Calculated properties

We ran DFT (r2SCAN) on CoV (Pmma) (spin-restricted) and found that its atomic volume is 11 Å³ per atom.
When SnSe2 (tin(IV) selenide) (Fd-3m) (temperature: 900, bands: hse06, carriers: holes, doping: 19) is calculated with r²SCAN's bands fitted to HSE06's (with spin-orbit coupling), the Eg of the adopted band structure in HSE06 with spin-orbit interaction is 1.01 eV.
We ran r²SCAN+rVV10 on Ba5Pd4Cu4 (R-3m) and found that its area-normalized exfoliation energy is 34.5 meV/Å^2 and its exfoliation energy excluding the vdW contribution is 25.6 meV/Å^2.
When C14 CaMg2 is calculated with DFT (r2SCAN), the net magnetic moment μ is 0.0 μB per atom.
We ran DFT (r2SCAN) on the (100) surface of AgInS2 (P41212) and found that its ionization potential is 6.0 eV.
When RbCuF3 (rubidium copper trifluoride) (I4/mcm) is calculated with DFT (r2SCAN), the E_form is -2.4 eV/atom.
When the LiPtS3Sb(0 3 1) surface (P212121) is calculated with r²SCAN+rVV10, the γ_surf is 0.5 J/m^2.
When BaRh2Sb2 (I4/mmm) is calculated with DFT (r2SCAN), the E_form is -0.8 eV/atom.